formula, case, method, remark, result
amorphous Al2O3 with 7.2 OH per nm², "reaction [C6H4N3]* + MoO2Cl2 → Cl* + [C6H4N3]MoO2Cl at a full inhibitor layer of benzotriazole (bound by benzotriazole + OH* → C6H4N3* + H2O; 3.6 per nm²), 1.11 nm² cell, gas at 10 Pa", transition-state theory on ωB97M-V//r²SCAN+rVV10, "not checked against measurements; from a constrained structure, not a true saddle; one patch of a glass that a learned potential made; the slab has a lower form; the top may be a constrained point on the way into the layer; with estimated vibrations", "log10 of the net turnover frequency in s⁻¹ at 250 °C, neglecting competing reactions -14.2; log10 of the net turnover frequency in s⁻¹ at 400 °C, neglecting competing reactions -11.4; log10 of the net turnover frequency in s⁻¹ at 550 °C, neglecting competing reactions -9.5"
gas-phase dissociative electron attachment e⁻ + W(C2Me2)(CO)4 → W(CO)4⁻ + MeC≡CMe, C2Me2: 2-butyne, PBE0-D3(BJ)//ωB97X-D3(BJ), not checked against measurements, thermochemical threshold at 0 K 0.50 eV
Ge(001)-2x1:Cl, "reaction P(SiH3)3(g) + Cl* → P(SiH3)2* + SiH3Cl(g) (exchange with a surface group; the two bonds swap partners) at a surface Ge atom, 2.56 nm² cell", rev-vdW-DF2//r²SCAN+rVV10, not checked against measurements, "ΔE‡ (from the adsorbed state) 0.65 eV; energy of the transition state above the separated reactants 0.29 eV; energy barrier of the reverse surface reaction, from adsorbed products 0.69 eV; overall energy barrier including desorption (largest rise from any state to a later one) 0.65 eV"
fluorinated β-Ga2O3(010) with 11.6 F/nm², "reaction Ga* + 3 F* + 2 SiH4(g) → Ga vacancy + GaH2F(g) + 2 SiH3F(g) at a top Ga atom (originally bonded to 3 F and 2 O), 1.37 nm² cell", r²SCAN+rVV10, "this method missed its lab check on which materials etch; the surface is metastable, as it has a lower form", "overall reaction energy, normalized per atom removed 3.71 eV"
gas-phase dissociative ionization e⁻ + LaMe2 → LaMe + CH3⁺ + 2 e⁻, -, r²SCAN-D4//ωB97X-D3(BJ), not checked against measurements, thermochemical threshold at 0 K 12.56 eV
gaseous InEt, -, ωB97M-V//PBE0-D3(BJ), -, ground-state spin multiplicity 1
β-silicon nitride, "Zr incorporated on the Si sublattice (Zr_Si), charge -1, spin 1/2, about Cs symmetry, nucleus: Si with 4 N at 1.67 to 1.74 Å, 3.25 Å from the atom with the most spin", HSE06, the isotropic part lacks core polarization, ²⁹Si a_iso -20.8 MHz; ²⁹Si anisotropic hyperfine parameter b (with A∥ = a + 2b) -1.37 MHz
InP (F-43m) with Se on 3.7% of the P sites (7.3×10²⁰ cm⁻³), "periodic array of neutral dopants, at the undoped r2SCAN+rVV10 lattice, no spin-orbit coupling", HSE06 on r²SCAN geometries, this method missed its lab check; the sampled k-points may miss some valleys, optical effective mass of the conduction electrons 0.277 mₑ; plasma energy Ep without background dielectric screening 1.90 eV